Calculated properties

formula  case  theory  remark  result
amorphous SiO2 terminated by -OSi(CH₃)₃ at 2.1 nm⁻² and -OH at 2.1 nm⁻²  etch step (*O)3Si(OH) + HF(g) + NH3(g) → (*O)2SiF(OH) + *OH + NH3(g) (HF breaking the Si-O back bond, with NH3 as the proton's relay), surface Si with pre-reaction bonds to O of 1.60, 1.61, 1.62 and 1.65 Å, of which the 1.61 Å one breaks, lateral cell area 1.45 nm²  HSE06-D3(BJ)//r2SCAN+rVV10 with a CCSD(T) cluster correction  r2SCAN+rVV10 missed its lab check on barriers; a lower path may exist; one patch of a glass that a learned potential made; one site of one small amorphous model  transition-state energy (relative to the separated reactants) 0.36 eV; reverse barrier (from an intermediate) 0.20 eV
a-SiC:H with 42 at.% H (modeled as Si40C44H60)  reaction Si-CH3 + HBr → Si-Br + CH4 of one molecule with one Si-CH3 bond, one 1.88 Å bond, chosen for its low-lying saddle point, between the attacked Si (bonded to 4 C) and the leaving C (bonded to 3 H and 1 Si, at 106°, 108° and 120° to the bond)  rev-vdW-DF2 on r2SCAN+rVV10 geometries  barely checked against measurements; the glass is a bond-switching model; probably about 0.2 eV too low, to judge by coupled cluster on molecules  transition-state energy (relative to the free gas and the empty glass) 1.28 eV; activation barrier (from the molecule's lowest state beside the bond) 0.65 eV
amorphous GeS2 network  reaction S-S + H2O → S-OH + H-S of one molecule with one S-S bond, one 2.02 Å bond taken as representative, with the attacked S bonded to 1 S and 1 Ge and the leaving S bonded to 1 S and 1 Ge at an angle of 105° to the bond  rev-vdW-DF2 on r2SCAN+rVV10 geometries  barely checked against measurements; a learned potential made the glass; probably about 0.2 eV too low, to judge by coupled cluster on molecules; the highest of 2 saddles  transition-state energy (relative to the free gas and the empty glass) 2.11 eV; activation barrier (from the molecule's lowest state beside the bond) 2.48 eV
amorphous Al3O3N  reaction Al-N + NH3 → Al-NH2 + H-N of one molecule with one Al-N bond, at one 1.92 Å bond picked as typical, with the attacked Al bonded to 2 O and 2 N, and the leaving N to 4 Al at angles of 100°, 101° and 113° to the bond  rev-vdW-DF2 on r2SCAN+rVV10 geometries  barely checked against measurements; a learned potential made the glass; other bonds change too; probably about 0.2 eV too low, to judge by coupled cluster on molecules; the search is unsure in glasses with a metal; includes a lasting rearrangement of the glass  transition-state energy (relative to the free gas and the empty glass) 3.77 eV
amorphous Si2N2O network  reaction Si-O + H2S → Si-SH + H-O of one molecule with one Si-O bond, at a typical Si–O–Si linkage of 163°, breaking bond 1.61 Å, target Si bonded to 1 O and 3 N, leaving O to 2 Si  rev-vdW-DF2 on r2SCAN+rVV10 geometries  barely checked against measurements; a learned potential made the glass; other bonds change too; probably about 0.2 eV too low, to judge by coupled cluster on molecules; the highest of 2 saddles; a higher saddle may lie on the way  transition-state energy (relative to the free gas and the empty glass) 3.39 eV
amorphous HfAl2O5 network  reaction Al-O + H2 → Al-H + H-O of one molecule with one Al-O bond, single reaction site picked for a low TS: breaking bond 1.66 Å, first shell of attacked Al 4 O, first shell of leaving O 2 Al, angle at leaving atom 139°  r2SCAN+rVV10  barely checked against measurements; a learned potential made the glass; other bonds change too; probably about 0.2 eV too low, to judge by coupled cluster on molecules; the search is unsure in glasses with a metal; the attacked bond doesn't fully break  transition-state energy (relative to the free gas and the empty glass) 1.29 eV; activation barrier (from the molecule's lowest state beside the bond) 0.77 eV
amorphous Si40O70 cell representing SiOₓ at x = 1.75  reaction Si-O + HCl → Si-Cl + H-O of one molecule with one Si-O bond, one site chosen for a low TS energy: bond length 1.65 Å, Si under attack bound to 3 O and 1 Si, departing O bound to 2 Si, ∠Si–O–Si = 146°  rev-vdW-DF2 on r2SCAN+rVV10 geometries  barely checked against measurements; the glass is a bond-switching model; probably about 0.2 eV too low, to judge by coupled cluster on molecules  transition-state energy (relative to the free gas and the empty glass) 0.76 eV; activation barrier (from the molecule's lowest state beside the bond) 1.19 eV
amorphous Al2SiO5 network  reaction Al-O + NH3 → Al-NH2 + H-O of one molecule with one Al-O bond, at one representative 1.8 Å Al–O bond, attacked Al coordinated by 4 O, leaving O by 1 Si and 2 Al at 92° and 138° to that bond  r2SCAN+rVV10  barely checked against measurements; a learned potential made the glass; other bonds change too; probably about 0.2 eV too low, to judge by coupled cluster on molecules; the search is unsure in glasses with a metal  transition-state energy (relative to the free gas and the empty glass) 2.67 eV; activation barrier (from the molecule's lowest state beside the bond) 2.83 eV
hydroxylated m-HfO2(-111) with 2.3 terminal and 2.3 bridging OH groups per nm²  reaction O-H* + Mn(EtCp)2 → O-Mn(EtCp)* + EtCpH (first ligand exchange), A = 1.31 nm² per surface cell  HSE06-D3(BJ)//r2SCAN+rVV10  r2SCAN+rVV10 missed its lab check on barriers; a lower path may exist; crowded by its periodic images; the gas's spin state is unsure  transition-state energy (relative to the separated reactants) -1.38 eV
hydrogenated amorphous silicon, with 10% H (modelled as H12Si108)  reaction Si-Si + CH3OH → Si-OCH3 + H-Si of one molecule with one Si-Si bond, at one 2.36 Å bond picked as typical, with the attacked Si bonded to 4 Si, and the leaving Si to 4 Si at angles of 88°, 102° and 111° to the bond  PBE0-D3(BJ) on r2SCAN+rVV10 geometries  barely checked against measurements; a learned potential made the glass; some cells of the glass have a lower form; probably about 0.2 eV too low, to judge by coupled cluster on molecules; the highest of 3 saddles  transition-state energy (relative to the free gas and the empty glass) 2.90 eV
porous organosilica glass (SiCOH) with Me/Si = 2/3 (simulation cell: Si27C18O45H54)  reaction Si-CH3 + CH3OH → Si-OCH3 + CH4 of one molecule with one Si-CH3 bond, single site chosen for a low-energy transition state: bond length 1.84 Å, Si under attack with 3 O and 1 C neighbors, departing C with 3 H and 1 Si neighbors and angles to the bond of 110°, 111° and 111°  rev-vdW-DF2 on r2SCAN+rVV10 geometries  barely checked against measurements; the glass is a bond-switching model; probably about 0.2 eV too low, to judge by coupled cluster on molecules  transition-state energy (relative to the free gas and the empty glass) 1.47 eV; activation barrier (from the molecule's lowest state beside the bond) 1.98 eV
amorphous SnO2 network  reaction Sn-O + HBr → Sn-Br + H-O of one molecule with one Sn-O bond, for one representative 2.05 Å Sn–O bond, attacked Sn coordinated by 6 O, leaving O by 3 Sn, at 102° and 130° to the breaking bond  r2SCAN on r2SCAN+rVV10 geometries  barely checked against measurements; a learned potential made the glass; other bonds change too; probably about 0.2 eV too low, to judge by coupled cluster on molecules; the search is unsure in glasses with a metal; includes a lasting rearrangement of the glass  transition-state energy (relative to the free gas and the empty glass) 5.38 eV